Task: estimate the HISS result for O interstitial in amorphous Ga2O3 (at a site where it relaxes in charge state 0 to a peroxide ion, with O–Ga bonds of 1.97 and 1.98 Å on one O and 1.94 and 1.95 Å on the other) (remark: a learned potential made the glass; not checked against measurements, and a related check on crystals missed; a single hole may be bound too weakly; one site in one model; includes a lasting rearrangement of the glass).
Answer: charge-state transition level (2−/−) under the CBM 2.55 eV and charge-state transition level (2−/−) referenced to the VBM 2.09 eV